Simulation summary

monoclinic SrAl2TiO6 (C2/c), (010) facet, 11.0 Å thick film by AM05 (remark: doubtful: it includes the strain energy of another functional's geometry) → γ_surf 1.98 J/m²
cubic HfRhNiSn (F-43m), (110) facet, 4.5 Å thick film by DFT (r2SCAN) → γ_surf 1.47 J/m²
tetragonal Sc5Ir4In (P4/mmm), (110) facet, 8.8 Å thick film by vdW-DF3-opt1 → γ_surf 1.85 J/m²
tetragonal WIr5Al4 (P4/mmm), (110) facet, 6.2 Å thick film by PET-OMat-S (machine-learned potential) → γ_surf 2.24 J/m²
monoclinic Sc6CN2 (C2/m), (100) facet, 6.9 Å thick film by DFT-PBEsol → γ_surf 1.32 J/m²
melilite-type Be2Nd2SiO7, (100) facet, 3.7 Å thick film by MACE-MPA-0+D3(BJ) (machine-learned potential) → γ_surf 1.55 J/m²
WP2 (Cmc21), (100) surface, 6.3 Å film by DFT-PBEsol → γ_surf 2.61 J/m²
tetragonal CsCuF3 (P4/mbm), (100) facet, 6.4 Å thick film by DFT (r2SCAN) (remark: doubtful) → γ_surf 0.30 J/m²
YNi4Ga2Al (R-3m), (10-10) surface, 5.8 Å film by hybrid DFT (HSE06) (remark: doubtful: it includes the strain energy of another functional's geometry) → γ_surf 1.73 J/m²
tetragonal Sr2Ca2Bi2S (I4/mmm), (100) facet, 12.9 Å thick film by r²SCAN+SOC (remark: doubtful: it includes the strain energy of another functional's geometry) → γ_surf 0.63 J/m²
cubic PdSnS (P213), (001) facet, 9.2 Å thick film by hybrid DFT (HSE06) → γ_surf 0.58 J/m²
orthorhombic TiTaMo3 (Fmm2), (010) facet, 4.5 Å thick film by r²SCAN+SOC (remark: doubtful: it includes the strain energy of another functional's geometry) → γ_surf 2.62 J/m²